DFT results

Formula, Space group, Method, Result
Ga4B9N9S4, P3m1, r2SCAN+rVV10, energy of formation -1.20 eV per atom
Nd2PdGe6, Amm2, r2SCAN, energy of formation -0.56 eV per atom
ilmenite sodium metaantimonate, -, PBEsol, net moment 0.00 μB per atom
Y5Al3, "P63/mcm, hexagonal", PBE, density 3.98 g/cm³; energy above competing phases 47 meV/atom; cohesive energy 4.21 eV/atom; states at Fermi level 1.54 per eV per atom